DFT results

| formula | symmetry | system | method | remark | electron work function [eV] |
|---|---|---|---|---|---|
| Sr2RhCuO6 | - | (100) film, about 10 Å thick, with C for the outermost O | DFT-LDA | doubtful | 5.1 |
| Ni4Sn2YZn(11-20) slab | R-3m | 10.5 Å thick layer | DFT-LDA | - | 4.3 |
| LaNi4In6 | I-42m | (001) surface, 14.2 Å film | GGA-PBEsol | - | 4.3 |
| CuGeSc(10-10) slab | P-62m | 5.6 Å thick layer | GGA-PBEsol | - | 3.4 |
| C3Ti2Zr2(010) slab | C2/m | 8.1 Å thick layer | GGA-PBEsol | - | 3.2 |
| RuRh4Al5 | P4/mmm | (110) surface, 8.4 Å film | BEEF-vdW | - | 5.0 |
| O2Ti5(001) slab | C2/c | 8.0 Å thick layer | r2SCAN meta-GGA | - | 3.0 |
| Ir5Pt(110) slab | P4/mmm | 7.7 Å thick layer | N12 | - | 5.3 |
| AlMoRu2 | - | film, in (110) orientation,, approximately 8 Å thick | GGA-PBEsol | - | 4.9 |
| CaPd5Sc4(110) slab | P4/mmm | 4.7 Å thick layer | GGA-PBEsol | - | 3.3 |
| CoLaSb2(100) slab | P4/nmm | 6.5 Å thick layer | WC | doubtful | 3.7 |
| Mg2Rh3Si(010) slab | Cmmm | 12.7 Å thick layer | GGA-PBEsol | - | 4.5 |
| SrPd5Bi2 | - | (001) film, about 12 Å thick (on the ordered crystal's own axes), with Pb for the outermost Bi | SCAN+rVV10 | - | 4.2 |
| FePt3 | I4/mmm | (100) surface, 3.9 Å film | N12 | - | 5.0 |
| AuCuMgY(110) slab | F-43m | 9.5 Å thick layer | GGA-PBEsol | - | 3.3 |
| CuHfSi2 | - | film, in (100) orientation,, thickness of about 7 Å, with substitution of the outermost Cu by Au | SOGGA | - | 4.7 |
| AlCu | - | (010) film, about 8 Å thick (on the ordered crystal's own axes), with Ti for the outermost Al | HISS | - | 4.7 |
| Cr2ScTe4(001) slab | C2/m | 12.2 Å thick layer | TASK | - | 5.1 |
| CoGe2Y(100) slab | Cmcm | 6.1 Å thick layer | r²SCAN+rVV10 | - | 4.2 |
| AlCr(010) slab | Pnma | 4.1 Å thick layer | DFT-LDA | doubtful | 4.8 |
| Au2CuNi3Sn6(10-10) slab | P-31m | 6.1 Å thick layer | r²SCAN+rVV10 | - | 4.5 |
| RhV(110) slab | P4/mmm | 3.8 Å thick layer | r²SCAN+rVV10 | - | 4.6 |
| discandium carbide (Sc2C) | P-3m1 | (11-20) slab, 8.2 Å thick layer | GGA-PBEsol | - | 3.1 |
| Fe3SiV2(10-10) slab | P6_3/mmc | 8.0 Å thick layer | GGA-PBEsol | doubtful | 4.6 |
| Al3La3Si(010) slab | Imm2 | 8.8 Å thick layer | DFT-LDA | - | 3.4 |
| CPSc3(110) slab | Cmcm | 13.3 Å thick layer | HSE03 | - | 3.5 |
| NiS4V2(001) slab | C2/m | 15.6 Å thick layer | GGA-PBEsol | - | 5.2 |
| Au3Sb2Sn(100) slab | I4/mmm | 6.0 Å thick layer | HSE06 hybrid DFT | - | 4.6 |
| BiSn2Sr2 | - | film, in (110) orientation,, ≈9-Å-thick layer with the outermost Sn substituted by Cd, indices in the ordered crystal's lattice basis | GGA-PBEsol | - | 2.7 |
| Co3Cu | P4/mmm | (110) surface, 8.7 Å film | r2SCAN meta-GGA | - | 4.5 |
| AgIn2Sc3(10-10) slab | P-3m1 | 8.5 Å thick layer | HSE06 hybrid DFT | - | 3.6 |
| Co2IrW | - | film, in (010) orientation,, ~9 Å slab cut parallel to {10-10} of the hexagonal parent structure, with Rh occupying the outermost Ir sites | r2SCAN meta-GGA | doubtful | 4.8 |